DFT results

Q: What does DFT-PBEsol give for ordered Sc3Ta0.5Nb0.5O7 (No. 5) (remark: doubtful: it includes the strain energy of another functional's geometry)?
A: The energy of mixing ΔE_mix (reference states: Sc3TaO7 and Sc3NbO7, both in space group C2221) is -0.067 meV atom⁻¹.